Simulation summary

Antisite disorder in Ru2Al3 (I4/mmm) (long-range order parameter 0.90, where 1 is ordered and 0 random) was studied in r2SCAN on PBEsol geometries (remark: run without spin, though such a defect may be magnetic), where its approximate Al share of the projected DOS at the Fermi level equals 7 % and its approximate Ru share of the projected DOS at the Fermi level equals 93 %.
Within DFT-HSE06, interstitial Mg in wurtzite InN (P63mc) is found to have a nearest-neighbour Mg–N distance, charge state +2 of 2.10 angstrom.
Within HISS, an O vacancy near the interface of amorphous Al2O3 on amorphous InGa3Zn2O8 (2.0 Å into the amorphous Al2O3 from interface 1, total charge +1, reaction: H in the O vacancy → the vacancy + H on a nearby anion) (remark: one path at one site in one model; not checked against measurements) is found to have an activation energy of the forward reaction of 2.73 eV.
Within PBEsol on r2SCAN geometries, Fe on Ga's site at the extrinsic stacking fault on (0001) in GaN (P63mc) (charge 0) (remark: not checked against measurements) is found to have an E_seg at the site nearest the fault plane, negative for binding of -0.015 eV and a minimum segregation energy among sites near the fault, negative if attractive of -0.019 eV.
S at the Cu(111)/TaN(0001) coincidence interface with Ta-terminated WC-type TaN (preferred interstitial site, one solute in every 0.66 nm², 4:3 surface cells coincident, 30° twist, TaN lattice strained by -0.6% and -0.6%) was studied in DFT-r2SCAN (remark: not checked against measurements; an idealized interface, with no sites tried inside the TaN), where its impurity segregation energy with respect to the substitutional position in bulk Cu (negative = attractive) equals -0.36 eV.
Within r2SCAN+rVV10, an inhibitor layer of 2,2,6,6-tetramethyl-3,5-heptanedione (enol) (bound by Hthd + OH* → C11H19O2* + H2O) on a-Al2O3 with a surface OH coverage of 7.2 per nm² (0.9 molecules per nm² in a 1.11 nm² surface cell) (remark: one patch of a glass that a learned potential made; the slab has a lower form) is found to have a fractional surface coverage by the molecules' van der Waals spheres of 0.51, a maximum gap diameter, d_max of 5.0 angstrom and a mean height of the topmost atoms of the molecules above the surface of 4.3 angstrom.
a rutile TiO2 supercell (8 formula units) with 1 Hf substituting for Ti ((110) film coherently strained to RuO2, space group Cm) was studied in r2SCAN+rVV10 (remark: not checked against measurements; for one orientation of the dopants; its symmetry isn't settled), where its normalized projection of the VBM onto O atoms equals 1, its Ti weight at the conduction band minimum (CBM) equals 0.94 and its O weight at the conduction band minimum (CBM) equals 0.05.
Within RPBE//rev-vdW-DF2, the reaction HCOOH* → HCO* + OH* on Ru(0001) precovered with 1.3 (EtCp) per nm² (surface cell area 1.59 nm²) (remark: any barrier to entering the layer is left out) is found to have an E_TS relative to the gas-phase reactant of 0.47 eV.
Within RPBE, the hcp Ru(0001)/TiN(001)/hcp Ru(0001) sandwich with 2 atomic layers of rock-salt TiN (stack listed bottom to top, 16:11:16 surface unit cells, maximum strain 2.1%, twist between close-packed rows of successive crystals 4° then 4°) (remark: the same calculation in r2SCAN missed its lab check; an idealized interface) is found to have a work of adhesion per unit area of the upper Ru to the TiN of 1.37 J/m².
Within DFT-PBEsol, rutile TiO2 with 1 Hf for Ti in 8 formula units ((110) film at 0% biaxial strain, space group C2/m) (remark: not checked against measurements; for one orientation of the dopants) is found to have a calculated bandgap of 1.99 eV.
an unsupported (100) nanosheet comprising 6 cationic layers of orthorhombic Pca21-ZrO2 (c-axis polarization, 3 H2O added to each side of the slab, in-plane cell area 26 Å²) was studied in r2SCAN on r2SCAN+rVV10 geometries (remark: the same calculation in r2SCAN+rVV10 missed its lab check), where its surface energy σ (mean of both faces, relative to the crystal and free H2O at 0 K) equals -0.51 J/m² and its adsorption energy per H2O relative to the bare film (negative if favorable) equals -1.076 eV.
Within r2SCAN ΔSCF on r2SCAN+rVV10 geometries, a surface Al atom (bonded to 6 Ru and 4 Al, and to As of the adsorbate; level with the adsorbate-free surface's top heavy atom) beside reacted AsH3 (split into AsH (on Al and Ru) and 2 × H (on Ru)) on bare RuAl(110) (coverage 1.00 per nm²) (remark: its lab check passed, but had no case like this; other products may be lower) is found to have a ΔE_B(Al 2p3/2) relative to the substrate line of 0.42 eV, an Al 2p3/2 initial-state shift vs. the substrate line of 0.57 eV and a ΔBE_final(Al 2p3/2) vs. substrate peak of -0.15 eV.